* reaction Rh(EtCp)(chd)* → Rh(EtCp)* + chd* on Rh(211) precovered with 7.9 NH per nm², 1.78 nm² cell, chd: 1,3-cyclohexadiene: rev-vdW-DF2 Rh-C distance in the transition state (breaking bond) 2.59 Å, magnitude of the transition state's imaginary frequency (rigid slab) 180 cm-1, net Bader charge on the adsorbate in the transition state -0.39 e, zero-point correction to the forward barrier -0.18 eV
* alpha-quartz SiO2, P-Mg pair (P(Si)–Mg(Si)), total spin moment of 0 μB in the +1 charge state and 1 μB in the 0 charge state, with a metastable structure in the 0 charge state: HSE06 + one-dimensional multiphonon theory (remark: it has rearranged away from the named sites; a lower electronic state was found; one vibration describes it poorly; from an extrapolated curve; other routes probably dominate; such values missed their lab check badly, and real capture can be far faster) direct multiphonon capture cross-section at 300 K (electron capture at charge +1) 6e-15 cm², direct multiphonon capture cross-section at 150 K (electron capture at charge +1) 7.5e-15 cm², direct multiphonon capture cross-section at 450 K (electron capture at charge +1) 6.1e-15 cm², direct multiphonon capture coefficient at 300 K (electron capture at charge +1) 9.9e-08 cm³/s, activation energy of the capture cross-section near 300 K (electron capture at charge +1) 0.00 eV
* one Sc atom on a free-standing GaSe monolayer missing one Se atom from its upper face, relaxed adsorption geometry, approach from above: r2SCAN+rVV10 Bader charge of Sc 1.39 e, Hirshfeld moment of Sc 0.56 μB, net spin moment 1 μB, shortest Sc-Ga distance 2.65 Å, shortest Sc-Se distance 2.73 Å
* SiFCH3/ZrSi2(021) (c < a < b setting, Si-terminated): rev-vdW-DF2 (remark: this method missed its lab check) formation energy (against CH4(g), SiH4(g), HF(g) and H2(g)) -1.77 eV
* TiAlN2 in I4_1/amd, No. 141, Pd diffusing by the vacancy mechanism, ordered alloy, substitutional on the N site, paired with a N vacancy: r²SCAN Bader charge of Pd (at the transition state) -1.44 e, magnetic moment of Pd (at the transition state) 0 μB, relaxation volume (at the transition state) 19.2 Å³, shortest Pd-Al distance (at the transition state) 2.28 Å, shortest Pd-Ti distance (at the transition state) 2.30 Å, shortest Pd-N distance (at the transition state) 2.60 Å
* MgO, H-Al pair (H(i)–Al(Mg)), charge +1, spin 1/2, about Cs symmetry, nucleus: Al with 6 O at 1.89 to 1.99 Å, part of the defect, 3.5 Å from the atom with the most spin: HSE (remark: this charge is never the stable one) quadrupole coupling eQVzz/h of ²⁷Al -4.09 MHz, field-gradient asymmetry η 0.01, net spin on the atom (in its Voronoi cell) 0.004 electrons, net s spin on the atom (in its PAW sphere) 0.001 electrons, net p spin on the atom (in its PAW sphere) 0.001 electrons, net d spin on the atom (in its PAW sphere) 0.001 electrons
* an extra Cl atom in amorphous TaC, mean over cells, without zero-point energy: r²SCAN (remark: not checked against measurements; the glass itself settled at a site, which makes this unsure; a cell of the glass isn't fully settled; a most stable site has a host atom moved to another place, and a lower one may have been missed; a site's energy may be too low, if the glass itself settled; a learned potential made the glass) solution energy at the most stable site (per atom, from Cl2 gas) -0.61 eV
* SnS-type Si2SSe monolayer, SiS side up and SiSe side down, polar distortion turned 90° onto the zigzag axis, polar-phase cell: GGA-PBEsol (remark: not checked against measurements; the gap closes away from the polar form, so it's sensitive to the k-mesh; the gap closes, so it's sensitive to the k-mesh) energy relative to the polar form 405.51 meV per 4-atom cell
* OsSi in Pm-3m, free-standing 0.87 nm diameter [111] nanowire, 24 atoms per repeat, as Os12Si12, in a competing spin state with moments of up to 0.1 μB that sum to 0.96 μB: r²SCAN (remark: not checked against measurements; another spin state competes) ballistic conductance per cross-sectional area (300 K, current along the wire) 0.894 ×10¹⁵ S/m²
* Ru_Co at the Σ9 (221)[1-10] STGB in fluorite-structured CoSi2, solute swapped for a Co atom 1.4 Å from the plane of the boundary, one per 1.27 nm² of boundary area: r²SCAN (remark: not checked against measurements) segregation energy from a substitutional site in bulk CoSi2 (negative if bound) -0.22 eV
* In2O3 in Ia-3, No. 206, bixbyite structure, shear on (011) along [1-11], other stress components relaxed: RPBE (remark: the same calculation in r2SCAN missed its lab check; earlier instabilities weren't tested) ideal shear strength (first peak of the true stress) 9.74 GPa
* beta-Si3N4 in P63/m, C on Si's site next to Hf on Si's site, charge 0: r²SCAN (remark: such values missed their lab check) initial-state N 1s binding-energy shift from the perfect crystal (one atom 0.9 Å from the defect's centre) 0.34 eV, initial-state N 1s binding-energy shift from the perfect crystal (one atom 1.9 Å from the defect's centre) -0.92 eV, initial-state N 1s binding-energy shift from the perfect crystal (mean over 2 atoms 2.4 Å from the defect's centre) 1.46 eV, initial-state Si 2p binding-energy shift from the perfect crystal (one atom 2.6 Å from the defect's centre) 0.08 eV, initial-state N 1s binding-energy shift from the perfect crystal (mean over 2 atoms 2.9 Å from the defect's centre) -0.77 eV, initial-state Si 2p binding-energy shift from the perfect crystal (mean over 2 atoms 3.0 Å from the defect's centre) 0.60 eV